{"formula": "cubic barium aluminum niobate (Ba2AlNbO6)", "sg": "Fm-3m", "xc": "DFT-r2SCAN", "highest zone-centre vibration of the computed cell [cm⁻¹]": 761.5}
{"formula": "Cs3RbNi2O4", "sg": "Amm2", "xc": "DFT-HSE06", "highest zone-centre vibration of the computed cell [cm⁻¹]": 843.8, "largest spin moment on one atom [μB]": 1.461, "energy of mixing from Cs2NiO2 and Rb2NiO2 in the I4/mmm structure [meV/atom]": 6.097}
{"formula": "monoclinic Mg4STe2Se", "sg": "Pm", "xc": "DFT-HSE06", "highest zone-centre vibration of the computed cell [cm⁻¹]": 327.3, "energy of mixing from Mg4STe3 and Mg4SSe3 in the Amm2 structure [meV/atom]": 16.82}
{"formula": "AlIn3Se8", "sg": "Cm", "xc": "PET-OMat-S+D3(BJ) (machine-learned potential)", "highest zone-centre vibration of the computed cell [cm⁻¹]": 308.6}
{"formula": "tetragonal germanium ditelluride (GeTe2)", "sg": "I4/mcm", "xc": "AM05", "highest zone-centre vibration of the computed cell [cm⁻¹]": 158.6}
{"formula": "monoclinic ZnCdN4F4", "sg": "C2/m", "xc": "HSE06+D3(BJ)", "remark": "doubtful: the result may have an error that comes from the set-up or the analysis", "highest zone-centre vibration of the computed cell [cm⁻¹]": 2478}
{"formula": "monoclinic InGa2AlP2As2", "sg": "Cm", "xc": "DFT-PBEsol", "highest zone-centre vibration of the computed cell [cm⁻¹]": 417.1, "energy of mixing from In3AlP2As2 and Ga3AlP2As2 in the Cm structure [meV/atom]": 13.01}
{"formula": "tetragonal ordered NbW0.5Mo0.5", "sg": "P4/mmm", "xc": "MACE-MPA-0 (machine-learned potential)", "highest zone-centre vibration of the computed cell [cm⁻¹]": 256.0}